| compound | symmetry | theory | formation energy referenced to the F-43m phases of CdS and CdSe [meV/atom] |
|---|---|---|---|
| ordered CdSe0.75S0.25 | P-43m | revPBE | 4.444 |